Computed values

Formula, Case, Method, Remark, Result
chlorine-passivated silicon (001) surface with 2×1 periodicity, "reaction C (second layer) + Si (top layer) → C (top layer) + Si (second layer) (direct exchange between the top two layers; the two bonded atoms swap places directly, with no adatom or vacancy to help), 2.36 nm² simulation cell", transition-state theory on r2SCAN+rVV10, not checked against measurements, log10 of the rate constant of crossing the barrier in s⁻¹ (400 °C) -10.2; log10 of the rate constant of crossing the barrier in s⁻¹ (600 °C) -4.7; log10 of the rate constant of crossing the barrier in s⁻¹ (800 °C) -1.3; log10 of the rate constant of crossing the barrier in s⁻¹ (1000 °C) 1.0
aqueous-phase reaction of HF2⁻ with SiH2(OH)-SiH2OH (Si cluster model) that breaks the Si-Si bond, "3 additional explicit water molecules, 1 M etchant, associative mechanism", LC-ωPBE-D3(BJ)/SMD//B3LYP-D4, this method missed its lab check, "Gibbs energy of the reactant complex relative to the separated reactants (25 °C) 16.2 kJ/mol; Gibbs energy of the first transition state relative to the separated reactants (Si-F forms and 2 H transfers, 25 °C) 49.0 kJ/mol; Gibbs energy of the first intermediate relative to the separated reactants (adduct, 25 °C) 29.9 kJ/mol; Gibbs energy of the second transition state relative to the separated reactants (Si-Si breaks, 25 °C) 88.2 kJ/mol; Gibbs energy of the second intermediate relative to the separated reactants (with the bond broken and a new group on the center, 25 °C) 74.1 kJ/mol; Gibbs energy of the product complex relative to the separated reactants (25 °C) -108.5 kJ/mol"
bare Cu(111), "reaction CoCp2 → Co(C5H5)* + C5H5* (CoCp2 = bis(cyclopentadienyl)cobalt), 0.88 nm² cell", rev-vdW-DF2//r2SCAN+rVV10, r2SCAN+rVV10 missed its lab check on barriers; a higher saddle may lie on the way; an unconfirmed saddle, activation barrier (from the adsorbed state) 1.82 eV; transition-state energy (relative to the separated reactants) 0.74 eV
bare (001) face of TiSi2 in the C54 structure (Strukturbericht notation), "reaction Mo(NMe2)4 → Mo(NMe2)3* + NMe2* (Mo(NMe2)4 = tetrakis(dimethylamido)molybdenum), 1.57 nm² periodic slab model", rev-vdW-DF2//r2SCAN+rVV10, not checked against measurements; a structure isn't fully relaxed; other bonds change too; the slab has a lower form, "reaction energy (from the separated reactants to the adsorbed products, with the surface annealed) -3.84 eV"